We ran r²SCAN+rVV10 shifted to the HSE06 gap on monoclinic Tl2NbBr6 in P21/c and found that its RI at 589 nm (20° from the c axis) is 2.04, its refractive index for 589 nm light polarised at an angle of 13° to the a-axis is 2.25 and its refractive index n along [010] at λ = 589 nm is 2.26.
We ran r²SCAN shifted to the HSE06 gap on monoclinic Ag2VO3F in P21/c and found that its RI at 589 nm (7° from the c axis) is 2.35, its refractive index n along [010] at λ = 589 nm is 2.44 and its principal refractive index at 589 nm (axis close to the bc-plane normal) is 2.44.